First-principles data

RPBE predicts that one adsorbed Cl atom on an Ni(111) substrate has a minimum adatom–Ni distance at the TS of the lowest-barrier hop of 2.28 Å, a saddle-point height over the outermost atom of the clean surface, lowest-energy hopping path of 1.95 Å, a Bader charge at the transition state of the lowest-barrier hop of -0.50 e and an absolute Hirshfeld spin moment of the adatom at the saddle point of the easiest hop of 0.06 μ_B.
r2SCAN+rVV10 predicts that a Ru adatom on bare NiAl(110) has a shortest interatomic distance to Ni at the equilibrium adsorption site (lowest in energy) of 2.36 Å, a had at the global-minimum site (zero at the clean surface's outermost atom) of 1.49 Å, a Bader charge q in the most favorable site of -0.92 e and a magnitude of the Hirshfeld atomic spin population N↑ − N↓ of the adatom at the minimum-energy site of 1.84 μ_B.